When ordered In0.5Ga0.5As (space group #156) is calculated with DFT (PBEsol), the volumetric mass density is 5.455 g/cm^3, the nearest-neighbor distance averaged over all atoms is 2.503 angstrom, the unit cell dimension a is 4.143 angstrom, the c is 6.847 angstrom and the average distance from the As site to its 4 nearest neighbors is 2.549 angstrom.